Relaxed structures from a DFT study of the reaction Co(CO)3(NO)* → Co(CO)3* + NO* on Si-terminated CoSi2(111) precovered with 5.4 N per nm²

They can include metastable forms and reference structures, such as a clean host or a free molecule. Learned potentials proposed many of the starting structures, and made any amorphous part.

A slab (Co36N6Si72), relaxed in rev-vdW-DF2 with the first 54 atoms held:
114
Lattice="11.3475 0 0 -5.6737 9.8272 0 0 0 27.5" pbc="T T F"
Si 0 2.184 6
Si 3.783 2.184 6
Si 7.565 2.184 6
Si -1.891 5.46 6
Si 1.891 5.46 6
Si 5.674 5.46 6
Si -3.782 8.735 6
Si 0 8.735 6
Si 3.783 8.735 6
Co 1.891 1.092 6.772
Co 5.674 1.092 6.772
Co 9.456 1.092 6.772
Co 0 4.368 6.772
Co 3.783 4.368 6.772
Co 7.565 4.368 6.772
Co -1.891 7.643 6.772
Co 1.891 7.643 6.772
Co 5.674 7.643 6.772
Si 0 0 7.544
Si 3.783 0 7.544
Si 7.565 0 7.544
Si -1.891 3.276 7.544
Si 1.891 3.276 7.544
Si 5.674 3.276 7.544
Si -3.783 6.552 7.544
Si 0 6.552 7.544
Si 3.783 6.552 7.544
Si 1.891 1.092 9.088
Si 5.674 1.092 9.088
Si 9.456 1.092 9.088
Si 0 4.368 9.088
Si 3.783 4.368 9.088
Si 7.565 4.368 9.088
Si -1.891 7.643 9.088
Si 1.891 7.643 9.088
Si 5.674 7.643 9.088
Co 0 0 9.861
Co 3.783 0 9.861
Co 7.565 0 9.861
Co -1.891 3.276 9.861
Co 1.891 3.276 9.861
Co 5.674 3.276 9.861
Co -3.783 6.552 9.861
Co 0 6.552 9.861
Co 3.783 6.552 9.861
Si 0 2.184 10.633
Si 3.783 2.184 10.633
Si 7.565 2.184 10.633
Si -1.891 5.46 10.633
Si 1.891 5.46 10.633
Si 5.674 5.46 10.633
Si -3.782 8.735 10.633
Si 0 8.735 10.633
Si 3.783 8.735 10.633
Si -5.662 9.82 12.142
Si 3.887 -0.001 12.173
Si 7.584 0.035 12.161
Si 1.874 3.267 12.21
Si 5.663 3.277 12.197
Si 9.438 3.259 12.171
Si 3.79 6.508 12.192
Si 7.572 6.513 12.167
Si 0.068 6.554 12.181
Co -3.704 8.739 12.839
Co -1.841 5.445 12.908
Co 3.785 8.72 12.894
Co -0.052 2.148 12.974
Co 3.765 2.147 12.964
Co 1.901 5.447 12.994
Co 0.105 8.75 12.994
Co 7.542 2.207 13.07
Co 5.662 5.444 13.091
Si -1.799 7.647 13.601
Si 5.739 7.688 13.604
Si 1.815 1.064 13.689
Si 9.417 1.075 13.729
Si 5.655 1.106 13.807
Si 0.04 4.323 13.773
Si 3.76 4.329 13.795
Si 7.61 4.445 13.75
Si 1.945 7.604 13.813
Si -3.5 8.737 15.049
Si -1.738 5.573 15.146
Si 3.914 8.665 15.082
Si 3.554 1.991 15.22
Si -0.254 2.108 15.341
Si 7.599 2.43 15.284
Si 5.916 5.785 15.342
Si 0.251 8.883 15.35
Si 1.914 5.443 15.364
Co -1.631 7.74 15.883
Co 5.971 8.008 15.858
Co 1.551 0.813 16.1
Co 3.617 4.022 16.1
Co -0.021 4.276 16.092
Co 5.491 1.231 16.151
Co 7.791 4.554 16.17
Co 2.146 7.715 16.202
Si 1.743 2.991 16.608
Si -3.501 6.764 16.628
N 7.42 1.343 16.664
Si -2.002 9.803 16.686
Co 9.271 2.39 16.789
N 4.762 5.411 16.841
Si 0.111 6.624 16.855
N 4.825 2.786 16.988
Si 2.595 9.731 17.081
Si 5.92 4.079 17.201
Si 4.12 7.058 17.163
Si 5.543 9.719 17.416
N 9.713 0.7 17.642
Si -1.775 4.39 17.635
N 5.36 8.038 17.844
N -0.342 5.296 17.883
